With PBEsol ΔSCF on r2SCAN+rVV10 geometries, we obtain for a C atom (in C7H11HfN; bonded to 3 H and N; one of 2 alike) of the adsorbed product of the step O-H* + O-Hf(C5H5)(NMe2)2* → (O)2Hf(C5H5)(NMe2)* + HNMe2 (earlier: HfCp(NMe2)3 binds at O-H and loses NMe2 as HNMe2) on amorphous SiO2 with 4.1 OH per nm² (coverage 0.69 per nm²) (remark: its lab check passed, but had no case like this; one small patch, and a learned potential made the glass; the surface is metastable, as it has a lower form; the product may have lower forms) a C 1s BE (vs. E_vac of the adsorbate-free surface, one-point calibration to experiment) of 291.19 eV.
With HSE06-D3(BJ)//r2SCAN+rVV10, we obtain for the ligand transfer F* + SiCl3(CH3) → Cl* + SiFCl2(CH3), which hands Cl to a top Al atom (originally bonded to 6 F) on 6-fold site of α-AlF3(01-12) (1.92 nm² cell) (remark: r2SCAN+rVV10 missed its lab check on barriers; a higher saddle may lie on the way; the barrier may be largely the molecule's release from another site; the saddle may be that of another motion) an energy barrier from the adsorbed state of 0.73 eV, a transition-state energy relative to the separated reactants of -0.07 eV, an activation energy of the reverse reaction, measured from the adsorbed products of 1.31 eV and a max_(i<j) (E_j − E_i) along the reaction path, including desorption of 1.21 eV.